First-principles data

| Crystal | Space group | Case | Method | Adsorption energy of Cl in the RPA [eV] |
|---|---|---|---|---|
| gamma-TiCu | P4/nmm | (001) surface, sites: 1 | RPA, on RPBE's structures | -1.72 |